formula  system  functional  remark  length of the breaking Al-I bond in the transition state [Å]  q_ads(TS), net Bader charge [e]  zero-point energy contribution to the forward activation barrier [eV]
dissociation of adsorbed AlI₃ into adsorbed AlI₂ and I on CH₂CHCH₂-precovered Al/Ir-terminated IrAl(110) (2.9 CH₂CHCH₂/nm²)  1.02 nm² cell  rev-vdW-DF2  the saddle has no imaginary mode on a rigid slab  3.61  0.22  -0.01